compound	system	method	remark	average ECN of Ba	average bond length around barium [Å]	average Bader charge on the barium atoms [e]	distance from the O vacancy to the nearest Ba atom [Å]	average change in host bond vectors far from the dopant sites [Å]
a free-standing (101) film of 6 cation layers cut from tetragonal (P42/nmc) HfO2	indexed on a 3.6 × 3.6 × 5.2 Å cell, bare, doped with 1 Ba for Hf and 1 O vacancy per 45 Å² cell, dopants in the second cation layer	r2SCAN+rVV10	not checked against measurements; the doped film is only metastable	8.5	2.611	1.54	1.78	0.05